monoclinic Lu2NbVO8 [C2] | r2SCANh (remark: doubtful: it includes the strain energy of another functional's geometry) | E_mix (ref. LuNbO4 and LuVO4, both C2/c): 7.571 meV atom⁻¹